Simulation summary

r²SCAN+rVV10 predicts that the reaction O-H* + SiH2(NEt2)2 → O-SiH2(NEt2)* + HNEt2 (first ligand exchange) on hydroxylated m-HfO2(001) with 7.6 bridging OH per nm² (in-plane supercell area of 1.06 nm²) (remark: this method missed its lab check on barriers; crowded by its periodic images) has a ΔE‡ from the start of the reaction path of 0.06 eV, an energy of the transition state with respect to the infinitely separated reactants of -1.14 eV and a reverse barrier (from the adsorbed state) of 0.42 eV.
HSE06 on r²SCAN geometries gives an O atom (bonded to 1 Ga and 3 Zn; 2.86 Å from the defect) at an O vacancy holding two H (charge +2; as one H on metal and a hydroxyl; the missing O was bonded to 1 Ga and 3 Zn; nearest metals Ga at 1.7 Å, Zn at 2.1 Å, Zn at 2.1 Å, Zn at 2.3 Å and Zn at 3.4 Å) in amorphous Ga-Zn mixed oxide with a molar Ga-to-Zn ratio of 1:5 (remark: such values missed their lab check; a learned potential made the glass) a ¹⁷O quadrupolar coupling constant C_Q of 3.21 MHz.
RPBE//rev-vdW-DF2 gives the reaction SiCH3* + H* → CH4* + Si* on Ni/Si-terminated NiSi(010) (axes b < a < c) (remark: not checked against measurements) a reaction energy at infinite separation of the adsorbed species of 0.43 eV.
r2SCAN meta-GGA gives an O atom (bonded to 3 Ga; 3.58 Å from the defect) at an O vacancy (charge 0; the missing O was bonded to 1 In and 2 Zn; nearest metals Zn at 1.6 Å, In at 1.6 Å, Zn at 1.9 Å, Ga at 3.4 Å and Ga at 3.6 Å) in amorphous 1:2:1 indium-gallium-zinc oxide (remark: such values missed their lab check; a learned potential made the glass) a ¹⁷O quadrupolar coupling constant C_Q of 4.33 MHz and an electric field gradient asymmetry parameter of 0.43.
r²SCAN+rVV10 predicts that the W monomer on Ru(0001) with a quarter of the first-layer atoms replaced by Ag (remark: not checked against measurements; the program warned about an electronic state; the slab's magnetism may be an artefact; the added element's arrangement is assumed) has an adatom–surface atom exchange barrier, Eex of 2.299 eV.
ωB97X-D3(BJ) gives W(CH3O)2F4 + CH3OH → W(CH3O)3F3 + HF (gas-phase protonolysis) a singlet TS entropy relative to isolated reactants (T = 298 K, p = 1 bar) of -177.8 J/(mol K) and a ΔZPE‡ (singlet, relative to separated reactants) of 0.6 kJ mol⁻¹.
r²SCAN+rVV10 predicts that 4H-SiC(000-1) with one H per top C atom, after an uptake of 1.0 HF nm⁻² (surface area of 0.98 nm² per cell) (remark: a rebuilt layer, which a real surface needn't reach; on the hexagonally stacked one of this polytype's two terraces) has an avg. Bader partial charge, added H on 1 C of -0.05 e and a mean length of the H-C bonds formed by added H with C coordination number 1 of 1.087 angstrom.
PW6B95-D3(BJ)//ωB97X-D3(BJ) (ωB97X-V for some structures) gives the reactant complex (RC) of the protolysis RuO(OH)F3(g) + H2O(g) → RuO(OH)2F2(g) + HF(g) (total electron spin 0) (remark: not checked against measurements) a 298 K enthalpy referenced to the isolated reactants of -37.3 kJ mol⁻¹.
HSE06 on r²SCAN geometries predicts that an In atom (bonded to 6 O; 2.61 Å from the defect) (the lower in coupling of 2 such) at interstitial H (charge -1; as a hydroxyl; nearest metals Zn at 2.5 Å, In at 2.6 Å, In at 2.6 Å, In at 2.7 Å and In at 3.1 Å) in amorphous In-Zn mixed oxide with a molar In-to-Zn ratio of 5:1 (remark: such values missed their lab check, which had only other elements; a learned potential made the glass; it may ionize in a larger cell; metals trap two of the electrons, and in HSE06 such forms are almost never as stable as charge +1; includes a lasting rearrangement of the glass) has a C_Q(¹¹⁵In) of -328 MHz.
HSE06-D3(BJ)//r²SCAN+rVV10 predicts that the etch step (*O)3SiF + HF(g) + NH3(g) → (*O)2SiF2 + *OH + NH3(g) (HF breaking the Si-O back bond, with NH3 as the proton's relay) on SiO2 (amorphous, free surface OH: 1.4 nm⁻²) (reacting Si: initial d(Si-F) = 1.58 Å, d(Si-O) = 1.62, 1.64, 1.66 Å, 1.66 Å bond broken, 1.45 nm² supercell) (remark: r2SCAN+rVV10 missed its lab check on barriers; a barrierless path may exist; a higher saddle may lie on the way; one patch of a glass that a learned potential made; one site of one small amorphous model; other bonds change too; the saddle covers only a later part of the step; the surface is metastable, as it has a lower form) has an overall barrier height (greatest energy of any state above any preceding one, desorption steps included) of 0.58 eV.
r²SCAN with HSE06 band edges predicts that Cl_i in ordered Ga0.125Al0.875N (space group Cm) (atomically ordered alloy) (remark: a lower state may be missing; not converged with the cell's size) has a reorganisation energy λ for hole capture by a centre of charge -1 of 1.04 eV and a FWHM at 300 K of the luminescence from hole capture by a centre of charge -1 of 0.68 eV.
r²SCAN+rVV10 predicts that the etch step F2(g) → 2 F (together on its neighbour Si), with the surface's Ge-Si and Si-H parted, and Ge-H formed (the first reaction of F2 near the Ge-Si dimer bond of (*Si)2(*SiH)GeH) on Si0.5Ge0.5(100) 2×1 with a single H bonded to each dimer atom (starting geometry around one Ge atom: Ge-H bond of 1.54 Å, Ge-Si bonds of 2.40, 2.41 and 2.44 Å, in a cell of 1.22 nm²) (remark: this method missed its lab check on barriers; another bond may react more easily; no saddle was found; one random arrangement of the alloy) has a forward activation energy, relative to the initial state (IS) of 0.00 eV.
r²SCAN on HSE06 geometries predicts that F on O's site next to Sc on Hf's site in HfZrO4 (space group Pc) (polar orthorhombic phase, Hf and Zr in alternate (001) planes, charge +1, spin 1/2, on the O site with 2 Hf and 1 Zr at a mean 2.11 Å, about C1 symmetry, nucleus: Zr with 7 O at 2.09 to 2.24 Å, 2.16 Å from the atom with the most spin) (remark: a lower, rearranged state exists; the isotropic part lacks core polarization; in a test radical the isotropic part was over 25% off the all-electron value) has a b(⁹¹Zr) (axial hf coupling, A∥ = a + 2b) of 0.51 MHz.
DD-PBE0 on HSE06 geometries gives Tc_Ti in antiferrodistortive TiSrO3 (charge -1, spin 1, about C2h symmetry, nucleus: Ti with 6 O at 1.87 to 2.00 Å, 3.88 Å from the atom with the most spin, mean of 2 alike) (remark: some of the distortion may be the host's own) a site spin magnetisation (Voronoi-cell integration) of -0.039 electrons.
HISS predicts that interstitial Si near the interface of HfO2/SiO2 on Si(001) (2.6 Å into the amorphous SiO2 from interface 1, the upper (001) face of Si against SiO2, bonded to 2 O at charge +2, bonded to 1 O + 2 Si at charge -2) (remark: one site in one model; shallow levels aren't counted; includes a wider rearrangement of the stack; the defect moves or rebonds away from this site) has a preferred charge state for a Fermi level at the Si valence-band edge of 0.00 e and a stable charge state at the Si CBM of -1 e.
r2SCAN meta-GGA gives Mo2C (space group Pbcn) (uniaxial tension along [001] in the ζ-Fe2N-type cell (a < c < b), remaining stress components fully relaxed) (remark: past the first instability in r2SCAN) an ε_trans along [100] at ε_axial = +15% of -4.3 %, an ε_trans along [100] at ε_axial = +17.5% of -4.9 %, an ε_trans along [100] at ε_axial = +20% of -5.8 %, an ε_trans along [100] at ε_axial = +22.5% of -6.6 %, an ε_trans along [100] at ε_axial = +25% of -7.6 % and an ε_trans along [100] at ε_axial = +27.5% of -8.7 %.